{"formula": "In6P5Sb", "sg": "P3m1", "case": "neutral In vacancy (site 4 of 6), 36-atom cell", "xc": "DFT-r2SCAN", "remark": "doubtful: the moment doesn't fit the electron count, so bands are partly filled on this k-mesh", "net magnetic moment of the simulation cell (spin only) [μ_B]": 2.111, "maximum local spin moment [μ_B]": 0.304}
{"formula": "rock-salt HfN", "sg": "Fm-3m", "case": "Li_Hf center, doped with 25% lithium", "xc": "DFT-HSE06", "N(E) within ~0.4 eV of EF [states/eV per atom]": 0.091}
{"formula": "Ca2PbSnO6", "sg": "P2_1/c", "case": "(010)-oriented surface, slab thickness = 5.8 Å", "xc": "AM05", "electron affinity χ [eV]": 4.0}
{"formula": "Al2WO6", "sg": "P42/mnm", "case": "V substituting for W, 1 in 4", "xc": "DD-RSH-CAM", "remark": "doubtful: the moment doesn't fit the electron count, so bands are partly filled on this k-mesh", "theoretical largest gap near EF [eV]": 2.361, "theoretical E_LUMO − E_HOMO [eV]": 0.000, "net magnetic moment of the simulation cell (spin only) [μ_B]": 0.500, "maximum local spin moment [μ_B]": 0.258}
{"formula": "HfPd6Al", "sg": "P4/mmm", "case": "v_Al (q = 0) center, 32-atom supercell, referenced to the pure elements", "xc": "DFT-PBEsol", "defect formation energy [eV]": 4.1}
{"formula": "W2Cr", "sg": "I4/mmm", "case": "(110)-oriented surface, slab thickness = 10.8 Å", "xc": "HSEsol", "N(E) within ~0.2 eV of EF [states/eV per atom]": 0.556}
{"formula": "NbO-type WN", "case": "(110)-oriented surface, slab thickness = 12.5 Å", "xc": "DFT-r2SCAN", "⟨dNN⟩ [angstrom]": 1.958, "separation of the film's two opposite outermost atomic planes [angstrom]": 11.21, "shortest interatomic distance [angstrom]": 1.874}
{"formula": "CdHg2S3", "sg": "I-4m2", "case": "neutral Hg vacancy, 30-atom cell", "xc": "DFT-PBEsol", "remark": "doubtful", "net magnetic moment of the simulation cell (spin only) [μ_B]": 0.487, "maximum local spin moment [μ_B]": 0.036}